| Formula | System | Theory | Remark | Result |
|---|---|---|---|---|
| reaction NiCpN* → Ni(Cp)* + N* on Al-terminated Ni2Al3(10-11) | - | RPBE//rev-vdW-DF2 | this method puts whole depositions too far uphill | ΔE of reaction with adsorbates at infinite separation -1.88 eV |
| gas-phase dissociative electron attachment e⁻ + Se(NH2)(NEt2) → Se(NEt2)⁻ + NH2 | - | CCSD(T)//ωB97X-D3(BJ) | not checked against measurements | thermodynamic energy threshold E_thr at 0 K 0.64 eV |
| α-cristobalite SiO2(101) with 4.9 Q3 silanols (single Si-OH) per nm² | reaction O-Mn(EtCp)* + H2O → O-Mn(OH)* + EtCpH (co-reactant's ligand exchange; following O-H* + Mn(EtCp)2 → O-Mn(EtCp)* + EtCpH; the grafted Mn is bonded to one O and one OH of the surface), 1.63 nm² cell | rev-vdW-DF2//r2SCAN+rVV10 | r2SCAN+rVV10 missed its lab check on barriers | surface reaction barrier from the adsorbed reactant, E_act 0.59 eV; saddle-point energy relative to the separated reactants -0.05 eV; E_b,rev referenced to the adsorbed products 0.57 eV; overall energy barrier including desorption (largest rise from any state to a later one) 0.70 eV |
| indium zinc oxide (amorphous, 5 In per 1 Zn) | O atom (bonded to 3 In and 1 Zn; 4.00 Å from the defect) at an O vacancy (charge +2; the missing O was bonded to 3 In; nearest metals In at 2.1 Å, In at 2.1 Å, In at 2.7 Å, Zn at 3.0 Å and In at 3.8 Å) | HSE06 on r2SCAN geometries | such values missed their lab check; a learned potential made the glass; the sign means little, as η is near 1 | nuclear quadrupole coupling constant C_Q of ¹⁷O -1.12 MHz |
| V_N–H pair near the Si3N4/GaN heterointerface on the polar faces | 6.0 Å into the GaN from interface 2, the N face, (000-1), of GaN against Si3N4 | HISS | one site in one model; a metastable level in HSE06; the same calculation in HSE06 missed its lab check | trap energy E_T − E_V for the +1/0 transition, with respect to the GaN valence band 2.40 eV |
| layered hexagonal (held flat) GaN with Li on 2.08% of the cation sites and Hf on 4.17% of the cation sites | stress-free, one quasi-random Ga45Hf2LiN48 cell | GGA-PBEsol | the same calculation in HSE06 missed its lab check | calculated bandgap (counting any defect levels) 1.32 eV |
| pristine Ir(111) | band of the umbrella of CH3 bonded to Ir (one mode per cell) at the reacting site after the step GaMe3 → GaMe2* + Me*, 1.0 nm² cell | GGA-PBEsol | such values missed their lab check in r2SCAN+rVV10; the product may have lower forms | harmonic frequency 1145 1/cm |
| ZrO2(-111) (monoclinic, clean surface) | ordered monolayer of the phosphonic acid C6H6F9O3P (R-PO(OH)2 → RPO3H* + H*, R = 1H,1H,2H,2H-perfluorohexyl, H* on a surface anion) | r2SCAN+rVV10 on rev-vdW-DF2 geometries | not checked against measurements; a small difference, which magnifies errors; at one density or more, protons moved, so the layer isn't quite the equation's product | grafting energy per additional molecule between grafting densities of 2.25 and 3.38 nm⁻² (negative = favourable) -2.8 eV |